First-principles data

crystal  case  method  remark  result
Ge dangling bond back-bonded to three Si atoms near the SiO2/relaxed Si0.75Ge0.25(001) interface  0.5 Å into the Si0.75Ge0.25 from interface 2, total charge 0, reaction: Ge• + HF → Ge-F + H  HISS  one path at one site in one model; not checked against measurements  forward barrier 2.22 eV; reverse barrier 0.66 eV; reaction energy (final less initial state) 1.57 eV
near-interface C dangling bond with three Si back-bonds at SiO2 on both polar faces of 4H-SiC, in model 2  0.8 Å into the 4H-SiC from interface 2, the C face, (000-1), of 4H-SiC against SiO2, total charge 0, reaction: C• + H2 → C-H + H  r²SCAN  one path at one site in one model; the same calculation in HSE06 missed its lab check  forward barrier 0.03 eV; reverse barrier 0.21 eV; reaction energy (final less initial state) -0.17 eV
•Si≡Si3 defect near the SiO2/Si(001) interface in model 3  0.8 Å into the Si from interface 2, total charge 0, reaction: Si• + HF → Si-F + H  RPBE  one path at one site in one model; the released atom ends up bonded, not free; not checked against measurements  forward barrier 0.92 eV